Calculated properties

[r2SCAN+rVV10] ScMo (P4/nmm): B0 = 103 GPa
[r2SCAN+rVV10] NaC6H3O5N2·H2O (C2): B0 = 25 GPa
[r2SCAN meta-GGA] CdAlBiTe (R3m): B0 = 42 GPa
[r2SCAN meta-GGA] Y2BiO2 (I4/mmm): B0 = 76 GPa
[r2SCAN meta-GGA] Hf5Ge2Sb2 (Cmce): B0 = 122 GPa
[r2SCAN meta-GGA] CaWN3 (C2/m): B0 = 125 GPa
[r2SCAN meta-GGA] Ba₈InRh₇F₄₀ (P1̄, #2): B0 = 56 GPa
[r2SCAN meta-GGA] Ti₅Nb₃ (Pmm2, #25): B0 = 121 GPa
[DFT-LDA] Y₃InN₂ (P6₃/mmc, #194): B0 = 114 GPa
[r2SCAN meta-GGA] TaPt₂ (Immm, #71): B0 = 277 GPa
[r2SCAN meta-GGA] Fe₆Sn₂₃ (Fm3̄m, #225): B0 = 56 GPa
[r2SCAN meta-GGA] NbFe3Al2 (C2/m): B0 = 122 GPa